When monoclinic Hf1 O8 Sr1 V2 in C2/m, monoclinic (+0.75% uniaxial strain parallel to [001]) is calculated with PET-OMat-S (machine-learned potential), the V/N is 16.1 Å³/atom.
When rhombohedral Cu2 Ni3 Sn2 in R3̄m, rhombohedral is calculated with r2SCAN+rVV10, the V/N is 13.6 Å³/atom.
When hexagonal B8 Cd3 Mg1 in P6/mmm, hexagonal is calculated with PBEsol, the V/N is 10.5 Å³/atom.
When trigonal Hf1 O6 Sn2 in P3̄1m, trigonal (+1.2% uniaxial strain parallel to [0001]) is calculated with PBEsol, the V/N is 12.2 Å³/atom.